Simulation summary

Sn2GeS3(100) surface [Pnma], against: TiO2
functional: band alignment (HSE06, as a correction to r²SCAN+rVV10)
HSE06 conduction band offset relative to rutile TiO2: 1.65 eV
HSE06 hole injection barrier from rutile TiO2: -3.90 eV
lower of the electron and hole barriers from rutile TiO2 at the HSE06 level: -3.90 eV